Calculated properties

Compound, Space group, Method, Valence-band spin splitting [meV], k-linear spin-splitting coefficient of the valence band [eV Å], Spin-orbit-induced spin splitting in the conduction band [meV], Spin-splitting parameter α of the conduction band [eV Å]
HgPbTl₂O₂, "P2₁/m, no. 11", r²SCAN + SOC, 0.00, 0.00, 0.00, 0.00